Simulation summary

orthorhombic Hf-Pt-Pd compound HfPtPd₂ (Cmcm, #63) by r2SCAN-L => density of states within about 0.2 eV of the Fermi energy 0.274 states/eV per atom
AlSn4 (Ccce), (001) surface, 6.6 Å film by r2SCAN => density of states within about 0.2 eV of the Fermi energy 0.540 states/eV per atom
BaAgSi (P63/mmc), (11-20) surface, 4.4 Å film by LDA => density of states within about 0.2 eV of the Fermi energy 1.165 states/eV per atom
tetragonal Th-Pt compound ThPt₂ (I4/mmm, #139) by HSE06 => density of states within about 0.2 eV of the Fermi energy 0.254 states/eV per atom
(100)-oriented tetragonal Ir-Pt compound Ir₄Pt₅ surface (I4/mmm, #139), 8.2 Å slab by r2SCAN => density of states within about 0.2 eV of the Fermi energy 1.447 states/eV per atom
(100)-oriented tetragonal V-Ru-Fe compound V₅Ru₂Fe surface (I4/mmm, #139), 4.1 Å slab by HSE06 => density of states within about 0.2 eV of the Fermi energy 0.595 states/eV per atom
Ni-Ga-Al compound Ni₂Ga₂Al, (112̄0) thin film, thickness: approx. 8 Å, indexing: ordered cell by PBEsol => density of states within about 0.2 eV of the Fermi energy 0.427 states/eV per atom
VRh2Ga (I4/mmm), (100) surface, 3.9 Å film by PBEsol => density of states within about 0.2 eV of the Fermi energy 0.889 states/eV per atom, spin polarization near the Fermi level -17.33 %, maximum local spin moment 0.634 Bohr magnetons
(110)-oriented tetragonal Ti-Ir-Pd compound Ti₃Ir₂Pd surface (P4/mmm, #123), 8.1 Å slab by LDA => density of states within about 0.2 eV of the Fermi energy 1.018 states/eV per atom
(110)-oriented tetragonal Ti-Pt compound TiPt surface (P4/mmm, #123), 13.8 Å slab by HSE06 => density of states within about 0.2 eV of the Fermi energy 0.868 states/eV per atom
Mn6Co5Pt (Immm), (001) surface, 18.2 Å film by r2SCAN => density of states within about 0.2 eV of the Fermi energy 0.675 states/eV per atom, spin polarization near the Fermi level 57.10 %, maximum local spin moment 3.833 Bohr magnetons
(112̄0)-oriented rhombohedral Mg-La-Zn-Sn compound Mg₂LaZn₂Sn₂ surface (R3̄m, #166), 11.7 Å slab by HSE06 (remark: doubtful) => density of states within about 0.2 eV of the Fermi energy 0.333 states/eV per atom
tetragonal Y-Ag-Cu compound Y₃AgCu₂ (P4/mmm, #123) by PBEsol => density of states within about 0.2 eV of the Fermi energy 0.576 states/eV per atom, Voigt–Reuss–Hill shear modulus 34.53 GPa, modulus of elasticity (Hill average) 90.01 GPa, elastic stiffness constant C11 114.8 GPa, elastic stiffness constant C12 56.85 GPa, elastic stiffness constant C13 56.46 GPa
(112̄0)-oriented rhombohedral magnesium hafnium carbide MgHf₂C surface (R3m, #160), 6.5 Å slab by HSE06 => density of states within about 0.2 eV of the Fermi energy 0.477 states/eV per atom
(101̄1)-oriented rhombohedral Nb-Cu compound Nb₆Cu₇ surface (R3̄m, #166), 4.2 Å slab by HISS => density of states within about 0.2 eV of the Fermi energy 0.524 states/eV per atom
(110)-oriented inverse Heusler Mn₂CoSb surface, 6.3 Å slab by PBEsol (remark: doubtful) => density of states within about 0.2 eV of the Fermi energy 1.145 states/eV per atom, spin polarization near the Fermi level -15.34 %, maximum local spin moment 3.268 Bohr magnetons
(110)-oriented tetragonal Ta-Au compound Ta₈Au surface (I4/mmm, #139), 13.6 Å slab by r2SCAN => density of states within about 0.2 eV of the Fermi energy 0.945 states/eV per atom
(110)-oriented tetragonal Ru-Ni-Al compound RuNi₄Al₅ surface (P4/m, #83), 13.6 Å slab by HSE06 => density of states within about 0.2 eV of the Fermi energy 0.286 states/eV per atom
trigonal HfSeTe (P3̄m1, #164) by vdW-DF2 => density of states within about 0.2 eV of the Fermi energy 0.130 states/eV per atom
(112̄0)-oriented rhombohedral barium gold silicide Ba₂AuSi surface (R3m, #160), 8.9 Å slab by r2SCAN+SOC => density of states within about 0.2 eV of the Fermi energy 0.617 states/eV per atom
(110)-oriented tetragonal Ti-Ta compound TiTa₂ surface (I4/mmm, #139), 11.6 Å slab by PBEsol => density of states within about 0.2 eV of the Fermi energy 1.627 states/eV per atom
hexagonal scandium silver germanide ScAgGe (P6̄2m, #189) by PBEsol => density of states within about 0.2 eV of the Fermi energy 0.190 states/eV per atom
(101̄1)-oriented rhombohedral Ta-Al compound Ta₆Al₇ surface (R3̄m, #166), 8.7 Å slab by r2SCAN => density of states within about 0.2 eV of the Fermi energy 0.577 states/eV per atom
rhombohedral Hf₂CSb (R3̄m, #166) by r2SCAN+rVV10 => density of states within about 0.2 eV of the Fermi energy 0.461 states/eV per atom, mean magnitude of the group velocity on the Fermi surface 5.568 10⁵ m/s
(110)-oriented tetragonal Ti-Ni compound Ti₃Ni₅ surface (P4/mmm, #123), 6.5 Å slab by PBEsol => density of states within about 0.2 eV of the Fermi energy 0.815 states/eV per atom
magnesium tantalum germanide MgTaGe, (001) thin film, film thickness ~14 Å, plane indexed on the ordered lattice, Cd replacing the outermost Mg atoms by PBEsol => density of states within about 0.2 eV of the Fermi energy 0.610 states/eV per atom
trigonal Fe-Co-Ni compound Fe₂CoNi₃ (P3̄m1, #164) by PBEsol => density of states within about 0.2 eV of the Fermi energy 0.998 states/eV per atom, spin polarization near the Fermi level -56.54 %, maximum local spin moment 2.416 Bohr magnetons
(001)-oriented tetragonal In-Sn compound In₈Sn surface (I4/mmm, #139), 7.5 Å slab by PBEsol (remark: doubtful) => density of states within about 0.2 eV of the Fermi energy 0.423 states/eV per atom
YScGa (P4/nmm) by HSE06 => density of states within about 0.2 eV of the Fermi energy 0.760 states/eV per atom
CrRu2 (C2/m), (001) surface, 18.1 Å film by r2SCAN (remark: doubtful: the run may have ended in a false, metastable or unconverged electronic or spin state) => density of states within about 0.2 eV of the Fermi energy 1.052 states/eV per atom, spin polarization near the Fermi level 8.71 %, maximum local spin moment 2.063 Bohr magnetons
(001)-oriented orthorhombic zirconium copper silicide Zr₂CuSi₄ surface (Cmcm, #63), 3.7 Å slab by HSE06 => density of states within about 0.2 eV of the Fermi energy 0.341 states/eV per atom
(110)-oriented tetragonal Hf-V-Zn compound Hf₂VZn surface (P4/mmm, #123), 6.9 Å slab by HSE06 => density of states within about 0.2 eV of the Fermi energy 0.546 states/eV per atom, spin polarization near the Fermi level -22.76 %, maximum local spin moment 2.566 Bohr magnetons